First-principles data

V8Au (I4/mmm) by hybrid DFT (HSE06) => formation energy -0.07 eV/atom
NbNiCuAl (P6̄m2) by optB88-vdW => formation energy -0.28 eV/atom
Pb₃Zn₂S₅ (C2/m) by PET-OMAD-S (machine-learned potential) => formation energy -0.50 eV/atom
Ta₄Rh₄Ga₂BiSb (I4̄) by hybrid DFT (HSE06) => formation energy -0.60 eV/atom
PbNbO₃ (Pm3̄m) by hybrid DFT (HSE06) => formation energy -1.96 eV/atom
CaAgZn₂Al (Imm2) by vdW-DF3-opt2 (remark: doubtful: it includes the strain energy of another functional's geometry) => formation energy -0.26 eV/atom
PdCuO₂ (R3̄m) by RPA@r²SCAN => formation energy -0.43 eV/atom
V₂AgPd₅ (I4/mmm) by DFT (r2SCAN) (remark: not the ground state) => formation energy -0.19 eV/atom
Mg₂In₂O₅ (R3m) by DFT (PBEsol) => formation energy -2.03 eV/atom
AgP3O6 (P2/m) by DFT (r2SCAN) => formation energy -1.03 eV/atom
InGaS₂ (I4/mcm) by PBEsol+D3 (remark: doubtful: it includes the strain energy of another functional's geometry) => formation energy -0.67 eV/atom
Ga₄AlP₃As₂ (Imm2) by DFT-LDA => formation energy -0.41 eV/atom
Ba₂CdIn₂O₆ (C2/m) by PBEsol+D3(BJ) => formation energy -1.75 eV/atom
BaMg₂PtAu (I4mm) by hybrid DFT (HSE06) => formation energy -0.71 eV/atom
sulvanite-type copper vanadium telluride (P4̄3m) by AM05 => formation energy -0.07 eV/atom
LaBiInS₄Cl (Cm) by MACE-MPA-0+D3(BJ) (machine-learned potential) => formation energy -1.31 eV/atom